Calculated properties

- orthorhombic CaNiSi3 (space group #65): r²SCAN ρ 3.65 g/cm^3, formation energy ΔEcp relative to the most competing phases 7 meV atom⁻¹, cohesion energy 4.64 eV/atom, D(EF) 0.28 per eV per atom
- hexagonal ZrHgZn (space group #186): GGA-PBEsol ρ 10.56 g/cm^3, D(EF) 0.35 per eV per atom
- orthorhombic GdPd3Si2 (space group #74): r²SCAN ρ 8.83 g/cm^3, formation energy ΔEcp relative to the most competing phases 82 meV atom⁻¹, cohesion energy 5.10 eV/atom, D(EF) 0.42 per eV per atom
- cubic MoRu2Be20 (space group #227): r²SCAN ρ 3.61 g/cm^3, formation energy ΔEcp relative to the most competing phases 171 meV atom⁻¹, cohesion energy 4.16 eV/atom, D(EF) 0.20 per eV per atom
- NiSeO4 (space group Cmcm): PBE+U ρ 4.49 g/cm^3 [experiment: density 4.808 g/cm³ (NiSO4 type, 298 K, X-ray density, X-ray powder diffraction)]
- orthorhombic Ag2NiCl4 (space group #65): r2SCAN+U ρ 4.29 g/cm^3, formation energy ΔEcp relative to the most competing phases 22 meV atom⁻¹
- cubic RbRu2O6 (space group #227): r²SCAN ρ 4.98 g/cm^3, cohesion energy 4.57 eV/atom, D(EF) 0.327 per eV per atom
- NaB2AsO6 (space group C2/c): r²SCAN ρ 4.32 g/cm^3, formation energy ΔEcp relative to the most competing phases 151 meV atom⁻¹, cohesion energy 5.30 eV/atom
- UAl3C3 (space group P63/mmc): r2SCAN+rVV10 ρ 6.76 g/cm^3, formation energy ΔEcp relative to the most competing phases -51 meV atom⁻¹, cohesion energy 6.09 eV/atom, D(EF) 0.19 per eV per atom
- monoclinic CaNi(CN)2 (space group #8): r2SCAN+rVV10 ρ 3.03 g/cm^3, cohesion energy 5.59 eV/atom
- orthorhombic TmCuS2 (space group #62): r²SCAN ρ 6.16 g/cm^3, formation energy ΔEcp relative to the most competing phases -15 meV atom⁻¹
- monoclinic MnV4N5 (space group #8): r²SCAN ρ 6.34 g/cm^3, formation energy ΔEcp relative to the most competing phases 43 meV atom⁻¹, cohesion energy 5.74 eV/atom, D(EF) 0.13 per eV per atom